IrO2 in Pa-3
functional: optB88-vdW
near-Fermi-level density of states (DOS, window half-width ≈ 0.4 eV): 0.627 states/eV per atom

Ta$_2$WMoS$_8$ in #187, Sb$_{S}$ center (site 2 of 4), x_Sb = 12.5%
functional: rev-vdW-DF2
near-Fermi-level density of states (DOS, window half-width ≈ 0.4 eV): 0.483 states/eV per atom

WP2 in C2/m, Sn substituting for P (8-fold site), 1 in 24
functional: HSEsol
near-Fermi-level density of states (DOS, window half-width ≈ 0.4 eV): 0.239 states/eV per atom

La4GeAs2 in I-42d, Bi substituting for Ge, 1 in 4
functional: PBEsol
near-Fermi-level density of states (DOS, window half-width ≈ 0.4 eV): 0.798 states/eV per atom

Hf$_3$ZrFe$_4$ in #123, Co$_{Fe}$ center (next to 4 Hf and 4 Zr), 1 in every 16 substituted
functional: PBEsol
near-Fermi-level density of states (DOS, window half-width ≈ 0.4 eV): 0.629 states/eV per atom
spin polarization P close to the Fermi level: 12.66 %
highest spin magnetic moment among all atomic sites: 0.649 μ_B

Ti$_4$TaNb$_3$C$_8$ in #12
functional: PBEsol
near-Fermi-level density of states (DOS, window half-width ≈ 0.4 eV): 0.306 states/eV per atom

Co$_5$Ni$_3$Ag$_2$ in #156, Rh$_{Co}$ center (site 5 of 5), x_Rh = 20%
functional: HSE06
remark: doubtful: the cells may be in different spin or electronic states, so their differences needn't come from the stated change
near-Fermi-level density of states (DOS, window half-width ≈ 0.4 eV): 0.363 states/eV per atom
spin polarization P close to the Fermi level: -32.45 %
total spin magnetic moment of the cell: 11.61 μ_B
highest spin magnetic moment among all atomic sites: 2.257 μ_B

Ag$_3$SbTe$_4$ in #31, Sn$_{Sb}$ center, 1 in every 4 substituted
functional: PBEsol
near-Fermi-level density of states (DOS, window half-width ≈ 0.4 eV): 0.362 states/eV per atom